First-principles data

Compound & Space group & System & Method & Calculated widest band gap in the vicinity of the Fermi level [eV] & Calculated energy gap between occupied and unoccupied states [eV] \\
\hline
CaLu2O4 & Cmcm & Ag substituting for Ca, 1 in 4 & r2SCAN+rVV10 & 2.919 & 0.418 \\
rhombohedral MgZnSeTe & R3m & - & PBEsol & 0.418 & 0.418 \\
tetragonal Ba2Ca2As2O & I4/mmm & tellurium-on-arsenic substitution (Te_As), site fraction 1/10 & HSE06 & 1.090 & 0.000 \\
trigonal MgZn2SeTe2 & P3m1 & arsenic-on-tellurium substitution (As_Te) (next to 3 Mg and 1 Zn), site fraction 1/18 & MS-B86bl & 0.771 & 0.000 \\